Computed values

| crystal | symmetry | case | experiment | functional | remark | result |
|---|---|---|---|---|---|---|
| strontium zirconium titanium nitride (Sr2ZrTiN4) | P4mm | - | - | DFT (PBEsol) | doubtful: two programs disagree under PBEsol | mean electronic relative permittivity 7.948; long-wavelength refractive index (mean over directions) 2.819 |
| Ca2Ag3 intermetallic | P-3m1 | - | - | hybrid DFT (HSE06) | - | energy of formation -0.1 eV/atom |
| Mo3TiSe2Te6 | P3m1 | uniaxial strain ε = -1% along [1-100] | - | LAK | - | density of states within about 0.4 eV of the Fermi level 0.232 states/eV per atom |
| InB4N4P | R3m | - | - | DFT (PBEsol) | without LO-TO splitting | top optical phonon 1265 cm-1 |
| titanium aluminum arsenide (Ti6Al2As) | P-62m | in the Ti6Ga2As lattice | - | DFT (r2SCAN) | - | phonon-limited resistivity at 300 K 54 μΩ cm |
| HfScCo | Ima2 | - | - | CHGNet 0.3.0 (machine-learned potential) | - | highest zone-centre vibration of the computed cell 189.7 cm⁻¹; energy of mixing from Sc2Co and Hf2Co in the I4/mcm structure 16.67 meV/atom |
| ZnZrO3 | Pnma | - | - | r2SCAN-L | - | calculated band gap 3.4 eV |
| SrGeN2O8 | C2/m | - | - | r2SCAN+D3(BJ)-ATM | doubtful | hole mass (harmonic mean over directions) 1.634 m_e |
| strontium selenide (SrSe) | R3m | in the SrS lattice | unstrained SrSe (NaCl type, Fm-3m): band gap = 3.81 eV (single crystal, 2 K, indirect, X conduction band to Γ valence band) | DFT (PBEsol) | - | calculated band gap 1.9 eV |
| Cu2Al | P-3m1 | - | Cu2Al (phase not stated): formation enthalpy = -16.5 kcal/mol (298 K) | DFT (r2SCAN) | doubtful: it includes the strain energy of another functional's geometry | energy of formation -0.2 eV/atom |
| MgGeS2 | P6_3mc | - | - | r2SCAN+rVV10 | without LO-TO splitting | top optical phonon 391 cm-1 |
| barium strontium tin selenide (BaSrSn2Se4) | P2/m | - | - | hybrid DFT (HSE06) | - | calculated band gap 1.6 eV |